Computed values

DFT-HSE06 run on TiTa2Ru4Al (P4/mmm, #123), (110) surface, 4.4 Å thick (remark: doubtful: it includes the strain energy of another functional's geometry) finished: surface energy σ = 2.58 J m-2
HSEsol run on Ba3Ti2O6 (I4/mmm, #139), (101) surface, 3.9 Å thick (remark: doubtful: it includes the strain energy of another functional's geometry) finished: surface energy σ = 0.93 J m-2
DFT-r2SCAN run on TiCo5Al4 (P4/mmm, #123) (remark: doubtful) finished: G_VRH = 105.9 GPa, E_VRH = 265.0 GPa, second-order elastic constant C11 = 262.8 GPa, second-order elastic constant C12 = 119.6 GPa, second-order elastic constant C13 = 136.3 GPa, second-order elastic constant C33 = 287.1 GPa
DFT-r2SCAN run on Ca2PbBr6 (P-31m, #162), (10-10) surface, 12.6 Å thick finished: VBM depth below vacuum = 6.71 eV